Simulation summary

LAK ΔSCF on r²SCAN geometries predicts that an In atom (neighbours O at 2.08, 2.11, 2.19, 2.23, 2.46 and 2.48 Å; nearest metal Ga at 3.17 Å; 2.74 Å from the defect) at interstitial H (charge +1; as a hydroxyl; nearest metals In at 2.7 Å, In at 2.8 Å, In at 2.8 Å, In at 3.0 Å and In at 3.0 Å) in non-crystalline In-Ga oxide of metal composition In:Ga = 3:1 (remark: not checked against measurements; a learned potential made the glass; includes a lasting rearrangement of the glass; without the cell's charged background, about 0.2 eV higher per unit of positive charge) has a core-electron binding energy shift ΔCEBE of In 3d from the In mean in the defect-free film of 0.53 eV.